Computed values

We ran r²SCAN+rVV10 on Ag5Pt (Cmmm) and found that its E_f is 0.0 eV/atom.

We ran r²SCAN+SOC on TaWSi2C4 (P3m1) and found that its E_f is 0.0 eV/atom.